r2SCAN shifted to the HSE06 gap run on tetragonal CeCd(AsO₄)₂ (space group I4̄m2) finished: refractive index at 589 nm (across c) = 2.03, refractive index at 589 nm (along c) = 2.16
r2SCAN run on Y2Zn6Ge3 (space group P-62m) finished: formation energy = -0.4 eV/atom
r2SCAN run on tetragonal K₂AcReN₄ (space group I4̄) finished: energy above hull = 26 meV/atom, cohesive energy = 4.70 eV/atom, density = 5.45 g/cm³, formation energy with spin-orbit coupling = -0.698 eV/atom
r2SCAN+rVV10 run on triclinic C₁₀H₂₃N₂O₂PS₂ (space group P1̄) finished: field gradient Vzz (P) = -4.52 ×10²¹ V/m², field gradient's asymmetry (P) = 0.05
r2SCAN run on orthorhombic CoIn₃ (space group Pnma) finished: states at the Fermi level per eV per atom of its element (Co 3d) = 0.78, states at the Fermi level per eV per atom of its element (In 5s) = 0.050, states at the Fermi level per eV per atom of its element (In 5p) = 0.22
r2SCAN+rVV10 shifted to the HSE06 gap run on monoclinic Cs₃GeS₃ (space group C2/m) finished: onset of direct absorption at 1 per μm = 3.22 eV, calculated onset above band gap = 0.12 eV, onset of direct absorption at 10 per μm = 3.41 eV, direct absorption at 589 nm = 0.00 per μm, efficiency of an ideal solar cell 0.5 μm thick by direct absorption = 2.6 %
r2SCAN run on tetragonal LaCoRhSn₂ (space group P4/nmm) finished: largest spin moment within a sphere = 1.29 μB
r2SCAN run on hexagonal Sc₅Sn₃ (space group P6₃/mcm) finished: mean interband ε2 from 800 to 2500 nm = 23
r2SCAN+rVV10 run on monoclinic PtGa₂Cl₈ (space group C2/m) finished: calculated least direct gap with spin-orbit coupling = 2.29 eV
r2SCAN run on monoclinic Ag₅S₂F₂ (space group C2/m) finished: absorption of a small sphere in water (400 to 700 nm) = 7.8 μm²/μm³, absorption of a small sphere in water (700 to 1350 nm) = 14 μm²/μm³
r2SCAN+U run on trigonal GdAg₂CrO₄ (space group P3̄m1) finished: electrons per atom (filled shells, Ag 4d) = 9.7, band centre from the valence band top (filled shells, Ag 4d) = -2.98 eV, electrons per atom (filled shells, Gd 5d) = 1.3, band centre from the valence band top (filled shells, Gd 5d) = -3.36 eV, electrons per atom (filled shells, Gd 4f) = 7.1, band centre from the valence band top (filled shells, Gd 4f) = -2.52 eV
r2SCAN run on YSc2Ru3 (space group P4/mmm) finished: interband ε2 (3 eV) = 11, interband ε2 (5 eV) = 11
r2SCAN+rVV10 run on monoclinic K₂PuZrTe₄ (space group P2/m) finished: largest spin moment within a sphere = 5.12 μB
r2SCAN run on monoclinic Zn₃GeTe₂F₆ (space group C2) finished: electron mass (at 4° from the normal to the ab plane) = 0.15 m_e, electron mass (along b) = 0.27 m_e, electron mass (at 4° from a) = 0.33 m_e
r2SCAN run on Y4Ru3Ag (space group P4/mmm) finished: nearest neighbours (Y–Ru) = 2.88 Å, nearest neighbours (Y–Ag) = 3.17 Å
HSE06 run on Rb2Na(O2)4 (space group C2/m) finished: calculated gap of one spin = 5.43 eV
r2SCAN run on orthorhombic PTeO₅ (space group Pnma) finished: colour CIELAB (L*) = 50, colour CIELAB (a*) = 23, colour CIELAB (b*) = 27, colour CIELAB (C*) = 35
r2SCAN run on monoclinic CaAl₂O₄ (space group P2₁) finished: bulk over shear modulus = 1.72, longitudinal sound speed = 7.21 km/s, transverse sound speed = 4.13 km/s, mean sound speed = 4.59 km/s, Debye temperature = 585 K, minimum lattice thermal conductivity = 1.6 W/(m K)
r2SCAN run on hexagonal Mg₃CuAg₂In₃ (space group P6̄2m) finished: resistivity times mean free path along worst axis = 14.8 ×10⁻¹⁶ Ω m²
r2SCAN run on tetragonal Sr₂PdGa₇ (space group P4̄m2) (remark: metallic, and in good metals electrons carry most of the heat) finished: bulk over shear modulus = 2.77, longitudinal sound speed = 3.88 km/s, transverse sound speed = 1.91 km/s, mean sound speed = 2.15 km/s, Debye temperature = 234 K, minimum lattice thermal conductivity = 0.57 W/(m K)
r2SCAN run on tetragonal Sr₂Pt₃Zn₄Ga (space group P4̄m2) finished: states at the Fermi level per eV per atom of its element (Sr 4d) = 0.38, states at the Fermi level per eV per atom of its element (Pt 5d) = 0.24, states at the Fermi level per eV per atom of its element (Zn 3d) = 0.012, states at the Fermi level per eV per atom of its element (Ga 4s) = 0.076, states at the Fermi level per eV per atom of its element (Ga 4p) = 0.83
r2SCAN+rVV10 run on monoclinic TlGaCl₄ (space group P2₁/m) finished: field gradient Vzz (Tl) = -3.45 ×10²¹ V/m², field gradient's asymmetry (Tl) = 0.56, field gradient Vzz (Ga) = -0.92 ×10²¹ V/m², field gradient's asymmetry (Ga) = 0.02, quadrupole coupling size (Ga) = 3.80 MHz, highest NQR line (Ga) = 1.90 MHz
r2SCAN+rVV10 run on Cr3RhTe8 (space group R-3m) finished: magnetisation = 0.29 T, spin polarisation at Fermi level = 19 %
r2SCAN+U run on trigonal Sr₃VSi₂O₈ (space group P3̄m1) finished: volume = 13 Å³/atom